DFT results

[DFT (r2SCAN)] perovskite-type CeRh3B, (110)-oriented surface, a half-occupied layer of Rh termination above CeRhB: outer atoms move out from slab middle (Rh) = -0.28 Å
[r2SCAN with HSE06 band edges] YBiO4 (P2/c, monoclinic), point defect Bi_i (remark: further charges may be stable): transition level above valence band (+5/+3) = 1.32 eV, transition level below conduction band (+5/+3) = 0.84 eV, transition level above valence band (+3/+1) = 1.93 eV, transition level below conduction band (+3/+1) = 0.23 eV